Calculated properties

When tetragonal ordered Cd0.5Zn0.5S (space group I-42d, tetragonal) is calculated with MACE-MPA-0 (machine-learned potential), the elastic constant C44 is 34.26 GPa, the Voigt-Reuss-Hill Poisson ratio ν_VRH is 0.326, the longitudinal acoustic velocity (polycrystalline average) is 4.549 km s⁻¹, the speed of sound (shear waves, polycrystal) is 2.310 km s⁻¹ and the elastic Debye temperature θ_D is 271.1 K.
When rhombohedral YSc2In2N5 (space group R3m, rhombohedral) is calculated with PET-OMat-S (machine-learned potential), the elastic constant C44 is 91.65 GPa, the Voigt-Reuss-Hill Poisson ratio ν_VRH is 0.243, the longitudinal acoustic velocity (polycrystalline average) is 7.037 km s⁻¹, the speed of sound (shear waves, polycrystal) is 4.097 km s⁻¹ and the elastic Debye temperature θ_D is 579.2 K.
We ran PW91 on hexagonal InScSe3 (space group P63/mmc, hexagonal) and found that its elastic constant C44 is 21.00 GPa and its Voigt-Reuss-Hill Poisson ratio ν_VRH is 0.386.
We ran MACE-MPA-0 (machine-learned potential) on tetragonal Ba2RuTaO6 (space group P4/mmm, tetragonal) and found that its elastic constant C44 is 79.13 GPa, its Voigt-Reuss-Hill Poisson ratio ν_VRH is 0.301, its longitudinal acoustic velocity (polycrystalline average) is 5.701 km s⁻¹, its speed of sound (shear waves, polycrystal) is 3.039 km s⁻¹ and its elastic Debye temperature θ_D is 419.2 K.
We ran MACE-MPA-0 (machine-learned potential) on rhombohedral ScLuAl2O6 (space group R3, rhombohedral) and found that its elastic constant C44 is 95.54 GPa, its Voigt-Reuss-Hill Poisson ratio ν_VRH is 0.294, its longitudinal acoustic velocity (polycrystalline average) is 7.303 km s⁻¹, its speed of sound (shear waves, polycrystal) is 3.942 km s⁻¹ and its elastic Debye temperature θ_D is 595.8 K.
When tetragonal ordered CdS0.4Se0.4Te0.2 (space group I-4m2, tetragonal) is calculated with PET-OMAD-S+D3(BJ) (machine-learned potential), the elastic constant C44 is 20.80 GPa.
When tetragonal Hg2PbS2Se (space group I-4m2, tetragonal) is calculated with GGA-PBE, the elastic constant C44 is -83.29 GPa.
When tetragonal Al4Sb3Bi (space group P-4m2, tetragonal) is calculated with SevenNet-0+D3(BJ) (machine-learned potential), the elastic constant C44 is 19.64 GPa, the Voigt-Reuss-Hill Poisson ratio ν_VRH is 0.359, the longitudinal acoustic velocity (polycrystalline average) is 3.971 km s⁻¹, the speed of sound (shear waves, polycrystal) is 1.861 km s⁻¹ and the elastic Debye temperature θ_D is 201.0 K.
We ran LDA on cubic ordered ZnTe0.75Se0.25 (space group P-43m, cubic) and found that its elastic constant C44 is 35.89 GPa, its Voigt-Reuss-Hill Poisson ratio ν_VRH is 0.302, its longitudinal acoustic velocity (polycrystalline average) is 4.004 km s⁻¹, its speed of sound (shear waves, polycrystal) is 2.134 km s⁻¹ and its elastic Debye temperature θ_D is 240.5 K.
When MgAg2SiTe4 (space group I-4) is calculated with MACE-MPA-0 (machine-learned potential), the elastic constant C44 is 16.81 GPa, the Voigt-Reuss-Hill Poisson ratio ν_VRH is 0.355, the longitudinal acoustic velocity (polycrystalline average) is 3.243 km s⁻¹, the speed of sound (shear waves, polycrystal) is 1.538 km s⁻¹ and the elastic Debye temperature θ_D is 161.7 K.
We ran rigid-ion Morse (force field) on rhombohedral ScZnAlO4 (space group R3m, rhombohedral) and found that its elastic constant C44 is 78.01 GPa.
We ran MACE-MPA-0 (machine-learned potential) on NaBiHf2O6 (space group R3) and found that its elastic constant C44 is 69.52 GPa, its Voigt-Reuss-Hill Poisson ratio ν_VRH is 0.260, its longitudinal acoustic velocity (polycrystalline average) is 5.058 km s⁻¹, its speed of sound (shear waves, polycrystal) is 2.881 km s⁻¹ and its elastic Debye temperature θ_D is 397.9 K.